Simulation summary

* NbWO₅ (P4/nmm, No. 129): HSE06 computed band gap 0.0 eV
* μ-Ta₆Co₇, cobalt-site zinc (Zn_Co) (6-fold site), substitution level 1/28: HSE06 density of states within about 0.4 eV of the Fermi level 0.527 states/eV per atom
* CrN (I4/mmm, No. 139): r2SCAN+rVV10 largest spin moment on one atom 2.429 μB [measured: CrN (orthorhombic, Pnma): ordered moment 2.4 μB (for Cr)]
* Sr₂ZrAlO₆ (Fm3̄m, No. 225), zirconium-site tungsten (W_Zr), substitution level 1/4: r2SCAN lattice constant a 7.882 Å, mean distance from the doped site to its 6 nearest neighbours 1.922 Å, change in volume per atom -1.860 %
* face-centered cubic Zr: AM05 density of states within about 0.4 eV of the Fermi level 1.497 states/eV per atom
* (100) TaCo₃ surface (I4/mmm, No. 139), film 3.6 angstroms in thickness: SevenNet-0 (machine-learned potential) surface energy 2.3 J/m2
* LaZrAs (P4/nmm), (001) surface, 8.2 Å film: LDA (VWN) density of states within about 0.2 eV of the Fermi level 1.420 states/eV per atom
* (112̄0) ordered Cd₀.₂₅Zn₀.₇₅Se₀.₇₅Te₀.₂₅ surface (P3m1, No. 156), film 8.2 angstroms in thickness: r2SCAN surface energy 0.2 J/m2
* La₃Au₈Al₃ (P1̄, No. 2), neutral gold vacancy (V_Au) (site 1 of 4), 28-atom cell, chemical potentials of the pure elements: HSE06 (remark: doubtful: it includes the strain energy of another functional's geometry) formation energy 1.1 eV
* Si6C5Ge (C222), neutral C vacancy (site 2 of 3), 72-atom cell, from the pure elements: LDA (remark: doubtful: it includes the strain energy of another functional's geometry) formation energy 2.5 eV
* KRbAsOF₅ (Imm2, No. 44): PBEsol mean electronic relative permittivity 2.128, long-wavelength refractive index (mean over directions) 1.459
* Sr₂AlBiO₆ (P2₁/c, No. 14), aluminum-site tin (Sn_Al), substitution level 1/4: WC computed widest gap near the Fermi level 2.059 eV, computed gap between filled and empty levels 0.000 eV
* (110) SrHN surface (Pnma, No. 62), film 10.4 angstroms in thickness: SG4 electron affinity 1.3 eV
* Mg3RhPd2Ga3 (P-62m), Cd substituting for Mg, 1 in 9: r2SCAN+SOC (remark: doubtful: it includes the strain energy of another functional's geometry) substitution energy 0.6 eV
* Pt7Cu (Fm-3m), Al substituting for Cu, 1 in 4: r2SCAN+SOC (remark: doubtful) substitution energy -2.3 eV
* ordered Cd₀.₂₅Zn₀.₇₅Se (I4̄2m, No. 121): Stillinger-Weber (force field) volume 24 Å³/atom